Task: estimate the r2SCAN result for Sc2Si3Ge [R-3m, no. 166].
Answer: ρ 4.132 g cm⁻³, mean nearest-neighbour distance 2.667 Å, unit-cell parameter a 4.934 Å, c 14.12 Å and ⟨dNN⟩ (Si site, 6-fold coordination) 2.561 Å

Task: estimate the PBEsol result for WHf2 [C2/m, no. 12].
Answer: ρ 15.54 g cm⁻³, mean nearest-neighbour distance 2.774 Å, unit-cell parameter a 10.59 Å, lattice parameter b 3.267 Å, c 7.117 Å and conventional-cell β 110.1 °

Task: estimate the r2SCAN result for Pd2Zr [Fddd, no. 70].
Answer: ρ 9.880 g cm⁻³, mean nearest-neighbour distance 2.783 Å, unit-cell parameter a 5.020 Å, lattice parameter b 8.555 Å, c 9.519 Å and ⟨dNN⟩ (Zr site, 10-fold coordination) 2.838 Å

Task: estimate the HSE06 result for KSbTe2 [P4mm, no. 99].
Answer: ρ 4.368 g cm⁻³, mean nearest-neighbour distance 2.974 Å, unit-cell parameter a 4.450 Å and ⟨dNN⟩ (K site, 6-fold coordination) 3.581 Å

Q: What does r2SCAN give for BaLaHf2O5 [P4/mmm]?
A: The ρ is 8.732 g cm⁻³, the mean nearest-neighbour distance is 2.260 Å, the unit-cell parameter a is 4.169 Å, the c is 7.805 Å and the ⟨dNN⟩ (Hf site, 5-fold coordination) is 2.095 Å.

Task: estimate the PBEsol result for FeCo3Cu2 [P2/m].
Answer: ρ 9.178 g cm⁻³, mean nearest-neighbour distance 2.448 Å, unit-cell parameter a 4.358 Å, lattice parameter b 2.455 Å, c 6.087 Å and conventional-cell β 91.37 °

Task: estimate the PBEsol result for Pb3CdSe4 [R-3m].
Answer: ρ 8.145 g cm⁻³, mean nearest-neighbour distance 2.966 Å, unit-cell parameter a 4.235 Å, c 41.34 Å and ⟨dNN⟩ (Cd site, 6-fold coordination) 2.857 Å

Q: What does r2SCAN give for Ti4Cu [I4/mmm]?
A: The ρ is 5.269 g cm⁻³, the mean nearest-neighbour distance is 2.752 Å, the unit-cell parameter a is 2.895 Å, the c is 19.17 Å and the ⟨dNN⟩ (Cu site, 8-fold coordination) is 2.690 Å.

Q: What does r2SCAN give for TiScN [P-6m2, no. 187]?
A: The ρ is 4.250 g cm⁻³, the mean nearest-neighbour distance is 2.302 Å, the unit-cell parameter a is 3.061 Å, the c is 10.28 Å and the mean first-shell distance ⟨R⟩ for the Ti site is 2.810 Å.

Q: What does PBEsol give for ScBS3 [R-3c, no. 167]?
A: The ρ is 2.694 g cm⁻³, the mean nearest-neighbour distance is 1.964 Å, the unit-cell parameter a is 5.927 Å, the c is 18.47 Å and the mean first-shell distance ⟨R⟩ for the S site is 1.812 Å.

Q: What does r2SCAN give for InAl3Zn2Y6 [I4mm, no. 107]?
A: The ρ is 5.025 g cm⁻³, the mean nearest-neighbour distance is 3.110 Å, the unit-cell parameter a is 5.061 Å, the c is 22.19 Å, the average distance d_avg from Al to the 8 nearest atoms is 3.154 Å and the average distance d_avg from In to the 8 nearest atoms is 3.193 Å.

Task: estimate the r2SCAN result for MgRa2SeO6 [Fm-3m, no. 225].
Answer: ρ 8.059 g cm⁻³, mean nearest-neighbour distance 2.091 Å, unit-cell parameter a 8.127 Å and ⟨dNN⟩ (Mg site, 6-fold coordination) 2.216 Å

Q: What does HSE06 give for Sc3YAlN5 [I4mm]?
A: The ρ is 4.614 g cm⁻³, the mean nearest-neighbour distance is 2.121 Å, the unit-cell parameter a is 3.223 Å, the c is 22.23 Å and the ⟨dNN⟩ (Y site, 6-fold coordination) is 2.326 Å.

Task: estimate the r2SCAN result for In2NaRbSi2 [P4mm, no. 99].
Answer: ρ 3.806 g cm⁻³, mean nearest-neighbour distance 3.000 Å, unit-cell parameter a 4.508 Å, c 8.464 Å and ⟨dNN⟩ (Rb site, 13-fold coordination) 3.853 Å

Q: What does r2SCAN give for Li3ScAs2 [P-3m1]?
A: The ρ is 3.743 g cm⁻³, the mean nearest-neighbour distance is 2.557 Å, the unit-cell parameter a is 4.128 Å, the c is 6.481 Å and the ⟨dNN⟩ (Sc site, 6-fold coordination) is 2.847 Å.

Task: estimate the r2SCAN result for GaHg2Y3 [P4/mmm, no. 123].
Answer: ρ 8.313 g cm⁻³, mean nearest-neighbour distance 3.154 Å, unit-cell parameter a 3.642 Å, c 11.11 Å and ⟨dNN⟩ (Hg site, 8-fold coordination) 3.200 Å